Computed values

The removal of one surface atom as H2O(g) on reorganized amorphous SiO2 surface with free OH sites after HF adsorption to a coverage of 5.5 nm⁻² (simulation cell with a 1.45 nm² cross-section parallel to the surface) was studied in HSE06//r²SCAN+rVV10 (remark: not checked against measurements; a rebuilt layer, which a real surface needn't reach; an upper bound; one patch of a glass that a learned potential made), where its removal energy (at the easiest site found, with any ligands taken from the surface) equals 0.39 eV.

The removal of one surface atom as NbH(g) on H-adsorbed NbN(100) (θ = 20.6 H/nm², initially adsorbate-free surface) (simulation cell with a 0.78 nm² cross-section parallel to the surface) was studied in RPBE//r²SCAN+rVV10 (remark: not checked against measurements; a rebuilt layer, which a real surface needn't reach; an upper bound), where its removal energy (at the easiest site found, with any ligands taken from the surface) equals 7.31 eV.

Within RPBE//r²SCAN+rVV10, the removal of one surface atom as Ag(g) on silver (111) surface, bare before adsorption, with 4.6 × 10¹⁴ S atoms/cm² adsorbed (simulation cell with a 0.86 nm² cross-section parallel to the surface) (remark: not checked against measurements; a rebuilt layer, which a real surface needn't reach; an upper bound) is found to have a removal energy (at the easiest site found, with any ligands taken from the surface) of 2.08 eV.

The removal of one surface atom as SiF4(g) on Si(100)-(2×1), with one Br on each dimer atom, after replacing 5.1 Br per nm² by F (1.18 nm² cell) was studied in RPBE//r²SCAN+rVV10 (remark: not checked against measurements; an upper bound), where its removal energy (at the easiest site found, with any ligands taken from the surface) equals 3.77 eV.

The removal of one surface atom as SiCl(g) on 4H-SiC(000-1) surface with every top-layer C capped by one H, after 12.2 H per nm² are exchanged for Cl (simulation cell with a 0.98 nm² cross-section parallel to the surface) was studied in rev-vdW-DF2//r²SCAN+rVV10 (remark: not checked against measurements; a rebuilt layer, which a real surface needn't reach; an upper bound; on the hexagonally stacked one of this polytype's two terraces), where its removal energy (at the easiest site found, with any ligands taken from the surface) equals 6.09 eV.

The removal of one surface atom as GeF4(g) on fluorinated (110) surface of rutile GeO2 bearing 5.6 terminal and 5.6 bridging F atoms per nm², following uptake of 7.5 HF molecules per nm² (simulation cell with a 1.07 nm² cross-section parallel to the surface) was studied in r²SCAN+rVV10 (remark: not checked against measurements; a rebuilt layer, which a real surface needn't reach; an upper bound; sensitive to the slab's thickness), where its removal energy (at the easiest site found, with any ligands taken from the surface) equals 0.88 eV.

The removal of one surface atom as SiCl4(g) on initially adsorbate-free CoSi2(111) with an outermost Si-Co-Si trilayer, bearing 8.2 adsorbed Cl atoms per nm² (simulation cell with a 1.10 nm² cross-section parallel to the surface) was studied in r²SCAN+rVV10 (remark: not checked against measurements; an upper bound), where its removal energy (at the easiest site found, with any ligands taken from the surface) equals 4.12 eV.

The removal of one surface atom as H2O(g) on HCl-covered tetragonal SrTiO3(001), SrO-terminated, at 7.4 HCl per nm², starting from the bare surface (simulation cell with a 1.21 nm² cross-section parallel to the surface) was studied in r²SCAN+rVV10 (remark: not checked against measurements; a rebuilt layer, which a real surface needn't reach; an upper bound), where its removal energy (at the easiest site found, with any ligands taken from the surface) equals 1.08 eV.

Within RPBE//r²SCAN+rVV10, the removal of one surface atom as Au(g) on gold (111) surface, bare before adsorption, with 27.5 × 10¹⁴ O atoms/cm² adsorbed (simulation cell with a 0.87 nm² cross-section parallel to the surface) (remark: not checked against measurements; a rebuilt layer, which a real surface needn't reach; an upper bound) is found to have a removal energy (at the easiest site found, with any ligands taken from the surface) of 2.93 eV.

Within rev-vdW-DF2//r²SCAN+rVV10, the removal of one surface atom as H2O(g) on restructured a-Ta2O5 with OH groups after adsorption of 6.3 HCl molecules per nm² (simulation cell with a 1.27 nm² cross-section parallel to the surface) (remark: not checked against measurements; a rebuilt layer, which a real surface needn't reach; an upper bound; one patch of a glass that a learned potential made; the starting surface has a lower form) is found to have a removal energy (at the easiest site found, with any ligands taken from the surface) of 0.61 eV.

Within HSE06//r²SCAN+rVV10, the removal of one surface atom as LaF3(g) on initially bare hexagonal La2O3(0001), after adsorbing 3.3 HF per nm² (1.20 nm² cell) (remark: not checked against measurements; a rebuilt layer, which a real surface needn't reach; an upper bound) is found to have a removal energy (at the easiest site found, with any ligands taken from the surface) of 7.58 eV.

The removal of one surface atom as InBr(g) on initially bare InP(110), after adsorbing 1.4 Br per nm² (1.47 nm² cell) was studied in HSE06//r²SCAN+rVV10 (remark: not checked against measurements; an upper bound), where its removal energy (at the easiest site found, with any ligands taken from the surface) equals 2.38 eV.

Within rev-vdW-DF2//r²SCAN+rVV10, the removal of one surface atom as SiS(g) on sulfur-modified NiSi(010) (initially bare, 10.6 adsorbed S/nm², Pnma indexing with b as the smallest lattice constant) (simulation cell with a 1.13 nm² cross-section parallel to the surface) (remark: not checked against measurements; a rebuilt layer, which a real surface needn't reach; an upper bound; the starting surface has a lower form) is found to have a removal energy (at the easiest site found, with any ligands taken from the surface) of 2.96 eV.

The removal of one surface atom as GeF2(g) on (2×1)-reconstructed Ge(100) with OH/H-capped dimers (one of each per dimer, every OH on the same side of the row) after OH→F exchange of 1.6 per nm² (simulation cell with a 1.28 nm² cross-section parallel to the surface) was studied in rev-vdW-DF2//r²SCAN+rVV10 (remark: not checked against measurements; an upper bound), where its removal energy (at the easiest site found, with any ligands taken from the surface) equals 2.61 eV.

The removal of one surface atom as WO2Br2(g) on initially bare monoclinic WO3(001), after adsorbing 5.5 HBr per nm² (1.08 nm² cell) was studied in RPBE//r²SCAN+rVV10 (remark: not checked against measurements; an upper bound), where its removal energy (at the easiest site found, with any ligands taken from the surface) equals 1.05 eV.

Within rev-vdW-DF2//r²SCAN+rVV10, the removal of one surface atom as Ti(g) on reconstructed clean C54-TiSi2(001) after adsorption of 11.5 N per nm² (simulation cell with a 1.57 nm² cross-section parallel to the surface) (remark: not checked against measurements; a rebuilt layer, which a real surface needn't reach; an upper bound) is found to have a removal energy (at the easiest site found, with any ligands taken from the surface) of 6.82 eV.

Within r²SCAN+rVV10, the removal of one surface atom as SiBr4(g) on initially pristine (10-10) surface of β-Si3N4 in which 4.5 nitrogen atoms per nm² have each been exchanged for 3 Br (simulation cell with a 1.32 nm² cross-section parallel to the surface) (remark: not checked against measurements; a rebuilt layer, which a real surface needn't reach; an upper bound) is found to have a removal energy (at the easiest site found, with any ligands taken from the surface) of 4.18 eV.

The removal of one surface atom as GaCl3(g) on GaN (0001) face bearing NH3 on one in four first-layer Ga atoms and NH2 on all the others, once it has adsorbed 5.7 HCl/nm² (simulation cell with a 1.05 nm² cross-section parallel to the surface) was studied in r²SCAN+rVV10 (remark: not checked against measurements; a rebuilt layer, which a real surface needn't reach; an upper bound; the polar slab has an unscreened field), where its removal energy (at the easiest site found, with any ligands taken from the surface) equals 3.99 eV.

Within RPBE//r²SCAN+rVV10, the removal of one surface atom as AlCl3(g) on hydroxylated α-Al2O3(1-102), with 4.1 terminal OH and 4.1 bridging OH per nm², after adsorbing 4.9 HCl per nm² (simulation cell with a 1.22 nm² cross-section parallel to the surface) (remark: not checked against measurements; an upper bound; the starting surface has a lower form) is found to have a removal energy (at the easiest site found, with any ligands taken from the surface) of 1.95 eV.

Within RPBE//r²SCAN+rVV10, the removal of one surface atom as NbO2(g) on niobium (110) surface, bare before adsorption, with 26.1 × 10¹⁴ O atoms/cm² adsorbed (simulation cell with a 0.92 nm² cross-section parallel to the surface) (remark: not checked against measurements; a rebuilt layer, which a real surface needn't reach; an upper bound) is found to have a removal energy (at the easiest site found, with any ligands taken from the surface) of 7.90 eV.

The removal of one surface atom as GaH3(g) on initially bare GaAs(110), after adsorbing 8.9 H per nm² (1.35 nm² cell) was studied in rev-vdW-DF2//r²SCAN+rVV10 (remark: not checked against measurements; an upper bound), where its removal energy (at the easiest site found, with any ligands taken from the surface) equals 4.14 eV.

Within rev-vdW-DF2//r²SCAN+rVV10, the removal of one surface atom as IrO2(g) on iridium (111) surface, bare before adsorption, with 7.9 × 10¹⁴ O atoms/cm² adsorbed (simulation cell with a 0.76 nm² cross-section parallel to the surface) (remark: not checked against measurements; an upper bound) is found to have a removal energy (at the easiest site found, with any ligands taken from the surface) of 5.74 eV.

Within rev-vdW-DF2//r²SCAN+rVV10, the removal of one surface atom as Zr(g) on initially bare ZrN(100), after adsorbing 2.4 I per nm² (0.84 nm² cell) (remark: not checked against measurements; an upper bound) is found to have a removal energy (at the easiest site found, with any ligands taken from the surface) of 9.66 eV.

The removal of one surface atom as GeH4(g) on initially adsorbate-free p(2×2) buckled-dimer Si0.5Ge0.5(100), bearing 4.9 adsorbed H atoms per nm² (simulation cell with a 1.23 nm² cross-section parallel to the surface) was studied in rev-vdW-DF2//r²SCAN+rVV10 (remark: not checked against measurements; an upper bound; one random arrangement of the alloy), where its removal energy (at the easiest site found, with any ligands taken from the surface) equals 4.35 eV.